First-principles data

Within SCAN+rVV10, InScSb₂Te₆ in R3m, #160 is found to have a mean atomic volume of 32 Å³ per atom.